Computed values

| Compound | Symmetry | Case | Functional | Remark | Result |
|---|---|---|---|---|---|
| indium zinc oxide (amorphous, 1 In per 1 Zn) | - | Zn atom (bonded to 4 O; 3.48 Å from the defect) at interstitial H (charge -1; as a hydroxyl; nearest metals In at 2.6 Å, Zn at 2.6 Å, In at 2.6 Å, In at 2.9 Å and Zn at 2.9 Å) | DFT (r2SCAN) | such values missed their lab check; a learned potential made the glass; metals trap two of the electrons, and in HSE06 such forms are almost never as stable as charge +1; includes a lasting rearrangement of the glass | ⁶⁷Zn quadrupolar coupling constant C_Q 20.7 MHz; η<sub>Q</sub> 0.44 |
| near-interface H-decorated B_C defect in the polar-face SiO<sub>2</sub>/4H-SiC stack | - | 6.4 Å deep in 4H-SiC, interface 1, Si-face (0001) 4H-SiC/SiO<sub>2</sub> | hybrid DFT (HSE06) | one site in one model | spin-only total magnetic moment of the supercell, charge state -1 1 μ_B; largest Hirshfeld-projected spin on any one atom, an Si atom, charge state -1 0.08 μ_B |
| Ti5Si3 | P63/mcm | Mn5Si3-type structure, in tension along [10-10], other stresses relaxed | DFT (r2SCAN) | - | lowest zone-centre optical phonon frequency at 15% tensile strain, negative if imaginary 2.63 THz; lowest zone-centre optical phonon frequency at 17.5% tensile strain, negative if imaginary 1.21 THz |
| a-Ga<sub>2</sub>O<sub>3</sub> | - | O atom (bonded to 3 Ga; 3.42 Å from the defect) at interstitial H (charge +1; as a hydroxyl; nearest metals Ga at 2.5 Å, Ga at 2.5 Å, Ga at 2.6 Å, Ga at 2.8 Å and Ga at 2.8 Å) | LAK on r2SCAN geometries | such values missed their lab check; a learned potential made the glass; the sign means little, as η is near 1 | ¹⁷O QCC (C_Q) -4.53 MHz |
| Ag at the Ir(111)/β-Si<sub>3</sub>N<sub>4</sub>(0001) coincidence interface | - | A = 1.60 nm² per solute, coincidence lattice of 25:3 surface meshes, azimuthal rotation 30°, Si<sub>3</sub>N<sub>4</sub> strained by 3.2% and 3.2% | DFT (PBEsol) | not checked against measurements; an idealized interface, with no sites tried inside the Si3N4 | min E<sub>seg</sub> vs. substitutional solute in bulk Ir (E<sub>seg</sub> < 0: segregation favored) -1.39 eV |
| wurtzite GaN | P6<sub>3</sub>mc | iron-boron pair (Fe<sub>Ga</sub>–B<sub>Ga</sub>), charge -1, spin 2, about C1 symmetry, nucleus: Ga with 4 N at 1.91 to 1.97 Å, 3.19 Å from the atom with the most spin | r2SCAN on HSE06 geometries | the isotropic part lacks core polarization; in a test radical the isotropic part was over 25% off the all-electron value | A<sub>iso</sub>(⁶⁹Ga) 9.04 MHz; axial hyperfine coupling constant b of ⁶⁹Ga (with A∥ = a + 2b) 0.56 MHz |
| (101)-oriented alpha-cristobalite SiO<sub>2</sub> with 4.9 Q3 Si-OH surface sites per nm² | - | band of the Si-O stretch of OH bonded to Si (2 modes per cell) at the reacting site after the step Ge-O-H* + Hf(NMe2)4 → Ge-O-Hf(NMe2)3* + HNMe2 (earlier: GeCl4 binds at O-H and loses Cl as HCl, then H2O replaces the grafted group's Cl with OH, releasing HCl (three times)), cell area 1.6 nm² | r2SCAN+rVV10 | not checked against measurements; the product may have lower forms | IR band intensity per simulation cell (electric field along the surface normal) 25 km/mol |
| the aqueous cleavage of the Ge-O bond of Ge(OH)3-OSiH3 (a cluster model of SiGe's oxide) by acid hydrolysis with H3O⁺ | - | 4 further explicit waters, etchant at 1 mol/L, associative path | LC-ωPBE-D3(BJ)/SMD//B3LYP-D4 | this method missed its lab check; probably too high, as the hydronium must stay beside the bond | ΔG of the reactant complex vs. separated reactants (25 °C) 24.7 kJ/mol; Gibbs free energy of the first transition state (Ge-O bond formation) relative to the separated reactants at 25 °C 46.3 kJ/mol; G<sub>rel</sub> of the 1st intermediate (adduct, T = 25 °C, referenced to separated reactants) 45.7 kJ/mol; G<sub>rel</sub> of the 2nd TS (H transfer, 25 °C, reference: reactants at infinite separation) 54.4 kJ/mol; ΔG(separated reactants → adduct Int2) at 25 °C 49.8 kJ/mol; ΔG(INT3, adduct) vs. separated reactants at 25 °C 58.0 kJ/mol |